First-principles data

crystal & symmetry & system & functional & remark & result \\
\hline
Ti3Fe2Al & P4/mmm & - & LAK & doubtful: a missing or small moment may come from starting with too little spin, or none & density of states within about 0.4 eV of the Fermi level 0.653 states/eV per atom \\
monoclinic hafnium bismuth antimonide Hf$_{2}$Bi$_{3}$Sb$_{3}$ & Cm, no. 8 & - & r2SCAN & - & density of states within about 0.4 eV of the Fermi level 0.448 states/eV per atom; shear modulus (Hill average) 34.86 GPa; Young's modulus (Hill average) 89.68 GPa; energy of mixing from HfBi3 and HfSb3 in the Cmcm structure 7.429 meV/atom; Poisson's ratio (Hill average) 0.286; longitudinal speed of sound in a polycrystal 3.316 km/s \\
hexagonal niobium vanadium nitride NbVN$_{2}$ & P$\bar{6}$m2, no. 187 & point defect Sn$_{Nb}$ (site 2 of 2), sublattice concentration 1/12 & mBEEF & - & density of states within about 0.4 eV of the Fermi level 0.330 states/eV per atom \\
orthorhombic tantalum tungsten nitride TaW$_{3}$N$_{4}$ & Pmm2, no. 25 & - & PBEsol & - & density of states within about 0.4 eV of the Fermi level 0.436 states/eV per atom \\
L21 MgNi$_{2}$Sb & - & - & rVV10 & - & density of states within about 0.4 eV of the Fermi level 0.460 states/eV per atom \\
monoclinic intermetallic CaY$_{3}$Ni$_{8}$ & Cm, no. 8 & point defect Co$_{Ni}$ (site 3 of 4), sublattice concentration 1/24 & r2SCAN+rVV10 & - & density of states within about 0.4 eV of the Fermi level 0.738 states/eV per atom; spin polarisation near the Fermi level -13.05 %; net spin moment of the cell 2.571 μB; largest spin moment on one atom 1.685 μB \\
YbCoNiSi2 & F222 & - & AM05 & doubtful & density of states within about 0.4 eV of the Fermi level 0.636 states/eV per atom \\
hexagonal molybdenum gallium carbide Mo$_{2}$Ga$_{2}$C & P6$_{3}$/mmc, no. 194 & point defect Ge$_{Ga}$, sublattice concentration 1/16 & HSE06 & - & density of states within about 0.4 eV of the Fermi level 0.288 states/eV per atom \\
tetragonal Al2 Se1 Te1 Zr2 & P4mm, no. 99 & - & BLYP & - & density of states within about 0.4 eV of the Fermi level 0.734 states/eV per atom \\
K2ScRuO6 & Fm-3m & Rb substituting for K, 1 in 8 & PBEsol & - & density of states within about 0.4 eV of the Fermi level 0.393 states/eV per atom \\
orthorhombic intermetallic Sr$_{5}$Zn$_{6}$ & Cmmm, no. 65 & point defect V$_{Zn}^{×}$ (site 3 of 3), simulation box of 33 atoms & HSE06 & - & density of states within about 0.4 eV of the Fermi level 0.720 states/eV per atom \\
AlGaLa2Si4 & Amm2, orthorhombic & - & HSE12s & - & density of states within about 0.4 eV of the Fermi level 0.364 states/eV per atom \\
TiIrGe & Pnma & neutral Ir vacancy, 24-atom cell & PBEsol & - & density of states within about 0.4 eV of the Fermi level 0.685 states/eV per atom \\
hexagonal titanium sulfide TiS & P$\bar{6}$m2, no. 187 & point defect Mn$_{Ti}$, sublattice concentration 1/18 & HSE06 & - & density of states within about 0.4 eV of the Fermi level 0.178 states/eV per atom; spin polarisation near the Fermi level 25.45 %; net spin moment of the cell 2.969 μB; largest spin moment on one atom 4.161 μB \\
GaBPSb & Cm & Se substituting for P (next to 1 B), 1 in 6 & HSE06 & - & density of states within about 0.4 eV of the Fermi level 0.155 states/eV per atom \\
tetragonal iron aluminum boride Fe$_{4}$Al$_{3}$B$_{2}$ & P4/mmm, no. 123 & point defect Zn$_{Al}$ (next to 2 Al, 4 B and 8 Fe), sublattice concentration 1/12 & PBEsol & - & density of states within about 0.4 eV of the Fermi level 0.670 states/eV per atom \\
rhombohedral intermetallic Mg$_{3}$Ni$_{2}$In$_{2}$ & R$\bar{3}$m, no. 166 & point defect Ni$_{Mg}^{×}$ (14-fold site), simulation box of 28 atoms & vdW-DF-C09 & - & density of states within about 0.4 eV of the Fermi level 0.384 states/eV per atom \\
AgAl & R-3m & - & MGGAC & - & density of states within about 0.4 eV of the Fermi level 0.247 states/eV per atom \\
BaCuSnSb & P21/m & neutral Ba vacancy, 32-atom cell & HSE06 & - & density of states within about 0.4 eV of the Fermi level 0.332 states/eV per atom \\
monoclinic niobium molybdenum germanide Nb$_{4}$MoGe$_{3}$ & C2/c, no. 15 & point defect Ge$_{Mo}^{×}$, simulation box of 32 atoms & r2SCAN & - & density of states within about 0.4 eV of the Fermi level 0.541 states/eV per atom \\
trigonal barium scandium hafnium oxide Ba$_{3}$ScHf$_{2}$O$_{9}$ & P$\bar{3}$m1, no. 164 & point defect N$_{i}^{×}$, simulation box of 30 atoms & PBEsol & doubtful: the average over energy may be far from the value at the Fermi level itself, and can even change the other way & density of states within about 0.4 eV of the Fermi level 0.090 states/eV per atom \\
SrHfCu4Al2 & P-6m2 & - & r2SCAN+D3(BJ)-ATM & - & density of states within about 0.4 eV of the Fermi level 0.436 states/eV per atom \\
monoclinic zirconium cobalt silicide Zr$_{2}$Co$_{3}$Si$_{4}$ & P2$_{1}$/c, no. 14 & point defect Nb$_{Zr}$, sublattice concentration 1/8 & HSE06 & - & density of states within about 0.4 eV of the Fermi level 0.334 states/eV per atom \\
monoclinic scandium iridium rhodium boride Sc$_{2}$Ir$_{3}$Rh$_{3}$B$_{4}$ & P2/m, no. 10 & - & HISS & - & density of states within about 0.4 eV of the Fermi level 0.202 states/eV per atom \\